DFT results

1. V4SbSe8 [F-43m], (001) surface, 5.1 Å film: PBEsol magnetic moment 0.31 μ_B/atom
2. tetragonal Ni5Mn2Cr [No. 139]: TM (remark: doubtful) magnetic moment 0.76 μ_B/atom
3. WTe2, Se substituting for Te in a sheet, 12.5% Se: r2SCAN calculated largest eigenvalue gap in the neighborhood of the Fermi level 1.137 eV, calculated occupied-unoccupied gap 1.137 eV
4. tetragonal Ni2V5Nb [No. 115]: SevenNet-0 (machine-learned potential) E_form -0.13 eV/atom
5. rhombohedral Bi2PtSe(11-20) surface [No. 166], 4.0 Å film: PBEsol (remark: doubtful) electron work function 4.25 eV
6. Bi2NiF8, neutral V_F center (next to 2 Ni) in a sheet, 33-atom cell: r2SCAN (remark: doubtful) conduction band minimum below the vacuum level 4.61 eV
7. tetragonal Ga2Zr2Hf(100) surface [No. 127], 3.6 Å film: PBEsol DOS near EF (about ±0.2 eV) 1.700 states/eV per atom
8. RuPt5 [P4/mmm]: PBEsol mean atomic volume 14.7 Å^3/atom
9. InCuAu, (001) thin film, about 14 Å thick (on the ordered crystal's own axes): PBEsol+D3(BJ) electron work function 4.35 eV
10. cubic AlIrFeNb [No. 216]: HSE06 (remark: doubtful: it includes the strain energy of another functional's geometry) E_form -0.51 eV/atom
11. tetragonal Ir3RuCa2Si4 [No. 115], Y_Ca center, 1 in 8: BEEF-vdW (remark: doubtful: it includes the strain energy of another functional's geometry) ΔE_sub -0.86 eV
12. orthorhombic Al3Ir2La [No. 63], neutral Al_i center, 24-atom cell, from the pure elements: PBEsol E_f 1.86 eV
13. tetragonal Pt5Y2Si2 [No. 123], neutral V_Pt center (next to 2 Si), 36-atom cell, from the pure elements: r2SCAN-L (remark: doubtful: it includes the strain energy of another functional's geometry) E_f 1.58 eV
14. Ni8Si [I4/mmm], Zn substituting for Ni (next to 11 Ni and 1 Si), 1 in 24: r2SCAN (remark: doubtful) net magnetic moment of the simulation cell (spin only) 9.881 μB
15. hexagonal molybdenum mononitride [No. 194], Sr_Mo center (site 1 of 2), 1 in 16: vdW-DF-cx (remark: doubtful: it includes the strain energy of another functional's geometry) ΔE_sub 1.66 eV
16. rhombohedral ordered InP0.75Sb0.25(11-20) surface [No. 160], 10.7 Å film: r2SCAN+D3(BJ)+SOC specific surface energy 0.67 J m-2
17. monoclinic La6SbAs5 [No. 12]: PBEsol mean As–neighbor distance (6 nearest neighbors) 3.069 Å
18. tetragonal Sn6Rh4Ba [No. 121]: r2SCAN+SOC DOS near EF (about ±0.4 eV) 0.298 states/eV per atom
19. InSb3Se6 [P21/m]: N12 (remark: doubtful: it includes the strain energy of another functional's geometry) E_form -0.28 eV/atom
20. tetragonal RuCoSrGe2 [No. 119]: r2SCAN unit-cell parameter a 4.153 Å, cell length c 10.67 Å, mass per unit volume 7.092 g/cm^3, average nearest-neighbor distance ⟨dNN⟩ 2.565 Å, shortest interatomic distance 2.381 Å
21. monoclinic Zn2Ag8Sc(110) surface [No. 12], 11.9 Å film: r2SCAN specific surface energy 1.25 J m-2
22. post-perovskite calcium stannate(110) surface, 6.0 Å film: PBEsol conduction band minimum below the vacuum level 3.42 eV
23. cubic AgAuYMg [No. 216]: HSE06 (remark: doubtful: it includes the strain energy of another functional's geometry) E_form -0.55 eV/atom
24. monoclinic Pd5Pt2(001) surface [No. 12], 18.2 Å film: HSE06 (remark: doubtful: it includes the strain energy of another functional's geometry) specific surface energy 1.59 J m-2
25. orthorhombic MoW6Ta [No. 65], neutral V_Ta center, 32-atom cell, from the pure elements: HSE06 (remark: doubtful: it includes the strain energy of another functional's geometry) E_f 4.96 eV
26. orthorhombic Pt3Ti3Ge2Si(100) surface [No. 44], 8.3 Å film: r2SCAN average nearest-neighbor distance ⟨dNN⟩ 2.492 Å, height difference between the highest and lowest nuclei in the film 6.402 Å, shortest interatomic distance 2.401 Å
27. orthorhombic SnGePt2O8 [No. 71]: HSE06 CBM effective mass 0.29 mₑ
28. TaMo3S7Se [P3m1], P substituting for S (site 3 of 7), 1 in 28: r2SCAN+D3(BJ) ΔE_sub 2.32 eV
29. Zn2Cd3MgS6, (10-10) thin film, about 12 Å thick ({11-20} on the underlying hexagonal axes): TM ionization energy 6.20 eV
30. tetragonal CuPt2Mo [No. 123]: r2SCAN mean atomic volume 14.3 Å^3/atom
31. Ir5RhCo10 [C222]: r2SCAN DOS near EF (about ±0.4 eV) 0.944 states/eV per atom, spin polarization around the Fermi energy -44.14 %, max. atomic spin moment ms 2.119 μB, mixing enthalpy with respect to I-4m2 Rh3Co5 and I-4m2 Ir3Co5 -2.275 meV atom⁻¹
32. hexagonal Au4PdSr [No. 187], neutral Pd_Au center (8-fold site), 36-atom cell: r2SCAN+rVV10 (remark: doubtful) DOS near EF (about ±0.4 eV) 0.231 states/eV per atom